Simulation summary

formula	functional	remark	standard deviation over sites of the filled Kohn-Sham level of H (charge -1) [eV]
H interstitial in amorphous In-W-O (In:W = 14:1)	DD-PBE0	a learned potential made the glass; leaves out levels buried in the valence band	0.18
interstitial H in amorphous In-Sb oxide (In:Sb = 5:1)	HSE06 (relaxed in HSE06)	a learned potential made the glass; probably too shallow; leaves out levels buried in the valence band	0.19